Simulation summary

DFT (r2SCAN) run on sapphire (aluminum(III) oxide), H_{i}-H_{i} associate, energetically preferred configuration in each charge state (remark: not checked against measurements) finished: relaxation volume in charge state +2 with the Fermi level at the valence band maximum = 8.4 Å³, Ω_rel for q = +2 with EF at the conduction-band minimum = 24.3 Å³, formation energy shift per percent of tensile biaxial (001) strain, q = +2, at EF = EV = 28 meV/%, dE_f/dε for uniaxial stress ∥ [100] (ε > 0 in tension, q = +2, EF = E_VBM, min. over orientations) = -8 meV/%, formation energy change per unit tensile strain under [100] uniaxial stress, highest value over orientations, q = +2, EF at the valence band maximum = 19 meV/%
DD-r2SCAN run on diamond cubic elemental silicon (Fd-3m), v_{Si}-Sn_{Si} associate, energetically preferred configuration in each charge state finished: relaxation volume in charge state +1 with the Fermi level at the valence band maximum = -9.7 Å³, Ω_rel for q = +1 with EF at the conduction-band minimum = -12.4 Å³, minimum dE_f/dε over defect orientations for biaxial tensile strain in the (001) plane, q = +1, EF at the VBM = 55 meV/%, maximum dE_f/dε over defect orientations for biaxial tensile strain in the (001) plane, q = +1, EF at the VBM = 86 meV/%, dE_f/dε for uniaxial stress ∥ [110] (ε > 0 in tension, q = +1, EF = E_VBM, min. over orientations) = -49 meV/%, formation energy change per unit tensile strain under [110] uniaxial stress, highest value over orientations, q = +1, EF at the valence band maximum = 101 meV/%
DFT (r2SCAN) run on orthorhombic Al3Ni5 (Cmmm), off-center O on Al's site, the 4j Al site, with the a axis shorter than b finished: relaxation volume V_rel calculated with a supercell of 192 lattice sites = 1.7 Å³, separation between the defect atom and its nearest Al neighbour = 1.86 angstrom, off-center displacement of the O defect atom = 1.49 angstrom, net atomic charge of the O defect atom from Bader analysis = -1.29 e
RPBE run on fcc iridium, Nb_{Ir} defect (remark: the same calculation in PBEsol missed its lab check) finished: Ω_rel = 2.8 Å³, formation energy sensitivity to equibiaxial tensile strain in the (111) plane, ∂E_form/∂ε = -86 meV/%, strain derivative of the defect formation energy under uniaxial tension along [100] = -25 meV/%
DFT (r2SCAN) run on Ti2AlC (P63/mmc), O trapped at a vacancy of C, O next to 6 Ti (remark: rough, from a coarse k-mesh) finished: Ω_rel = -5.3 Å³
DFT (r2SCAN) run on Ru (P63/mmc), Zn on Ru's site finished: relaxation volume V_rel calculated with a supercell of 216 lattice sites = 0.4 Å³, separation between the defect atom and its nearest Ru neighbour = 2.67 angstrom, net atomic charge of the Zn defect atom from Bader analysis = 0.32 e
hybrid DFT (HSE06) run on 4H-carborundum (P6_3mc), v_{Si}-N_{Si} associate, at the lowest point of the migration energy curve (remark: not checked against measurements) finished: relaxation volume in charge state -2 with the Fermi level at the valence band maximum = -8.7 Å³, Ω_rel for q = -2 with EF at the conduction-band minimum = -9.4 Å³
DFT (r2SCAN) run on zinc-blende GaP (F-43m), interstitial Al, in the lowest form on its migration path (remark: not checked against measurements) finished: relaxation volume in charge state +3 with the Fermi level at the valence band maximum = 22.9 Å³, Ω_rel for q = +3 with EF at the conduction-band minimum = 13.7 Å³
DFT-PBEsol run on Nb (Im-3m), Cu on Nb's site next to a vacancy of Nb, in the lowest form on its migration path (remark: this method missed its lab check) finished: Ω_rel = -13.8 Å³
hybrid DFT (HSE06) run on wurtzite gallium mononitride, Ca_{i} defect, at the lowest point of the migration energy curve (remark: not checked against measurements) finished: relaxation volume in charge state +2 with the Fermi level at the valence band maximum = 19.5 Å³, Ω_rel for q = +2 with EF at the conduction-band minimum = 31.7 Å³
hybrid DFT (HSE06) run on diamond-cubic germanium (Fd-3m), Cu_{i} defect, energetically preferred configuration in each charge state finished: relaxation volume in charge state +1 with the Fermi level at the valence band maximum = 9.4 Å³, Ω_rel for q = +1 with EF at the conduction-band minimum = 17.5 Å³, formation energy shift per percent of tensile biaxial (001) strain, q = +1, at EF = EV = -55 meV/%, ∂E_form/∂ε for [110] uniaxial loading with free lateral relaxation, tensile strain positive, charge +1, Fermi energy at the VBM = -27 meV/%
DFT (r2SCAN) run on α-moly disilicide, Al_{Si} defect (remark: not checked against measurements) finished: Ω_rel = 1.9 Å³, formation energy sensitivity to equibiaxial tensile strain in the (001) plane, ∂E_form/∂ε = 19 meV/%, strain derivative of the defect formation energy under uniaxial tension along [100] = 7 meV/%
DD-r2SCAN run on orthorhombic hafnium(IV) oxide (HfO2) (Pca2_1), Al_{Hf} defect, energetically preferred configuration in each charge state (remark: not checked against measurements) finished: relaxation volume in charge state -1 with the Fermi level at the valence band maximum = -2.4 Å³, Ω_rel for q = -1 with EF at the conduction-band minimum = -4.2 Å³, formation energy shift per percent of tensile biaxial (001) strain, q = -1, at EF = EV = 54 meV/%, ∂E_form/∂ε for [100] uniaxial loading with free lateral relaxation, tensile strain positive, charge -1, Fermi energy at the VBM = 3 meV/%
DFT (r2SCAN) run on monoclinic gallium sesquioxide, C_{O}-C_{O} associate, energetically preferred configuration in each charge state (remark: not checked against measurements) finished: relaxation volume in charge state -1 with the Fermi level at the valence band maximum = 8.3 Å³, Ω_rel for q = -1 with EF at the conduction-band minimum = 1.1 Å³
DFT (r2SCAN) run on InGaZnO4 (P2/m), interstitial F, with its cations ordered, in its lowest form at each charge (remark: the same atoms are lower as another defect; not checked against measurements) finished: relaxation volume in charge state +1 with the Fermi level at the valence band maximum = 10.2 Å³, Ω_rel for q = +1 with EF at the conduction-band minimum = 13.4 Å³
hybrid DFT (HSE06) run on cubic aluminium arsenide, F_{i} defect, at the lowest point of the migration energy curve (remark: not checked against measurements) finished: relaxation volume in charge state -1 with the Fermi level at the valence band maximum = 4.7 Å³, Ω_rel for q = -1 with EF at the conduction-band minimum = 8.0 Å³
DD-r2SCAN run on diamond (carbon), v_{C}-B_{C} associate, energetically preferred configuration in each charge state finished: relaxation volume in charge state +1 with the Fermi level at the valence band maximum = 1.6 Å³, Ω_rel for q = +1 with EF at the conduction-band minimum = 2.4 Å³, formation energy shift per percent of tensile biaxial (001) strain, q = +1, at EF = EV = -83 meV/%, dE_f/dε for uniaxial stress ∥ [110] (ε > 0 in tension, q = +1, EF = E_VBM, min. over orientations) = -62 meV/%, formation energy change per unit tensile strain under [110] uniaxial stress, highest value over orientations, q = +1, EF at the valence band maximum = -20 meV/%
DD-r2SCAN run on zinc-blende Si0.5Ge0.5, v_{Si}-B_{Ge} associate, ordered alloy, lowest-energy configuration for each charge state (remark: the spin is unsure; not checked against measurements) finished: relaxation volume in charge state -1 with the Fermi level at the valence band maximum = -22.6 Å³, Ω_rel for q = -1 with EF at the conduction-band minimum = -19.9 Å³, formation energy shift per percent of tensile biaxial (001) strain, q = -1, at EF = EV = 159 meV/%, dE_f/dε for uniaxial stress ∥ [110] (ε > 0 in tension, q = -1, EF = E_VBM, min. over orientations) = 52 meV/%, formation energy change per unit tensile strain under [110] uniaxial stress, highest value over orientations, q = -1, EF at the valence band maximum = 101 meV/%
DFT (r2SCAN) run on cubic cobalt monosilicide (CoSi) (P2_13), Co_{i} defect finished: relaxation volume V_rel calculated with a supercell of 216 lattice sites = 18.9 Å³, separation between the defect atom and its nearest Si neighbour = 2.01 angstrom, net atomic charge of the Co defect atom from Bader analysis = -1.69 e, on-site magnetic moment of the Co point defect, component along the net moment of the supercell = 0.83 μ_B
DD-r2SCAN run on wurtzite beryllium monoxide, v_{O}-v_{Be} associate, energetically preferred configuration in each charge state (remark: not checked against measurements) finished: relaxation volume of the defect with charge 0 = 4.9 Å³, slope of the defect formation energy versus biaxial strain in the (001) plane (tensile positive) for charge state 0 = -126 meV/%, strain sensitivity of the defect formation energy under [100] uniaxial tensile stress, signed minimum over orientations (q = 0) = -71 meV/%, strain sensitivity of the defect formation energy under [100] uniaxial tensile stress, signed maximum over orientations (q = 0) = -36 meV/%
hybrid DFT (HSE06) run on monoclinic ZrO2 (P21/c), Ti on Zr's site next to a vacancy of Zr, in its lowest form at each charge (remark: not checked against measurements) finished: relaxation volume in charge state -4 with the Fermi level at the valence band maximum = 5.4 Å³, Ω_rel for q = -4 with EF at the conduction-band minimum = 7.7 Å³, formation energy shift per percent of tensile biaxial (001) strain, q = -4, at EF = EV = -214 meV/%, ∂E_form/∂ε for [100] uniaxial loading with free lateral relaxation, tensile strain positive, charge -4, Fermi energy at the VBM = -178 meV/%
DD-r2SCAN run on wurtzite zinc monoxide, v_{Zn}-F_{O} associate, energetically preferred configuration in each charge state (remark: not checked against measurements) finished: relaxation volume in charge state +1 with the Fermi level at the valence band maximum = 8.3 Å³, Ω_rel for q = +1 with EF at the conduction-band minimum = 10.8 Å³, formation energy shift per percent of tensile biaxial (001) strain, q = +1, at EF = EV = -112 meV/%, dE_f/dε for uniaxial stress ∥ [100] (ε > 0 in tension, q = +1, EF = E_VBM, min. over orientations) = -34 meV/%, formation energy change per unit tensile strain under [100] uniaxial stress, highest value over orientations, q = +1, EF at the valence band maximum = -24 meV/%
DFT (r2SCAN) run on trigonal Al3Ni2 (P-3m1), W_{Ni} defect finished: relaxation volume V_rel calculated with a supercell of 180 lattice sites = 12.9 Å³, separation between the defect atom and its nearest Al neighbour = 2.51 angstrom, net atomic charge of the W defect atom from Bader analysis = -3.69 e
DFT (r2SCAN) run on quartz-type germanium(IV) oxide, H_{i}-F_{O} associate, energetically preferred configuration in each charge state (remark: not checked against measurements) finished: relaxation volume of the defect with charge 0 = 13.7 Å³, slope of the defect formation energy versus biaxial strain in the (001) plane (tensile positive) for charge state 0 = -33 meV/%, strain sensitivity of the defect formation energy under [100] uniaxial tensile stress, signed minimum over orientations (q = 0) = -22 meV/%, strain sensitivity of the defect formation energy under [100] uniaxial tensile stress, signed maximum over orientations (q = 0) = -1 meV/%